DFT results

r²SCAN ΔSCF on r²SCAN+rVV10 geometries gives a C atom (bonded to 2 H, N and C; C-N 1.47 Å, C-C 1.52 Å; one of 2 alike) of intact adsorbed SiH2(NEt2)2 on pristine NiSi(010) in the Pnma setting with b as the smallest lattice parameter (coverage 0.44 per nm²) (remark: not checked against measurements; the thin slab distorts; the surface is metastable, as it has a lower form; a charge-transfer final state, so the main line may lie higher) a core-level C 1s binding-energy shift (relative to C bonded to 2 H, N and C in gaseous SiH2(NEt2)2, after adding the adsorbate-free surface's work function) of -0.27 eV and a final-state (screening) part of the C 1s shift (relative to C bonded to 2 H, N and C in gaseous SiH2(NEt2)2, after adding the adsorbate-free surface's work function) of -1.49 eV.

HSE06 ΔSCF on r²SCAN+rVV10 geometries predicts that a C atom (in C6H18HfN3; bonded to 3 H and N; one of 6 alike) of the adsorbed product of the step O-H* + Hf(NMe2)4 → O-Hf(NMe2)3* + HNMe2 on hydroxylated (010) surface of β-Ga₂O₃ with OH densities of 5.8 nm⁻² (terminal) and 5.8 nm⁻² (bridging) (coverage 0.73 per nm²) (remark: not checked against measurements; the product may have lower forms) has a core-level C 1s binding-energy shift relative to C bonded to 3 H and N in gaseous Hf(NMe2)4, a mean over 8 such atoms of -0.85 eV.

HSE06 ΔSCF on r²SCAN+rVV10 geometries gives a C atom (bonded to 3 H and C; one of 2 alike) of intact adsorbed iPrOH on clean p(2×2)-reconstructed Si₀.₅Ge₀.₅(100) surface with asymmetric dimers (coverage 0.82 per nm²) (remark: not checked against measurements; one random arrangement of the alloy) a C 1s BE shift relative to C bonded to 3 H and C in isolated gas-phase IPA, 2-atom average of -0.51 eV.

r²SCAN ΔSCF on r²SCAN+rVV10 geometries predicts that a C atom (in a molecule with no bond to the surface; bonded to O and Ru; one of 3 alike) of intact adsorbed tricarbonyl(1,3-cyclohexadiene)ruthenium on hydroxylated (0001) surface of α-Al₂O₃ with a bridging OH density of 15.3 nm⁻² (coverage 0.73 per nm²) (remark: not checked against measurements; less sure, as electrons probably drifted into a level that the hole pulls down) has a core-level C 1s binding-energy shift (relative to C bonded to O and Ru in gaseous Ru(chd)(CO)3) of -0.91 eV and a final-state (screening) part of the C 1s shift (relative to C bonded to O and Ru in gaseous Ru(chd)(CO)3) of -0.79 eV.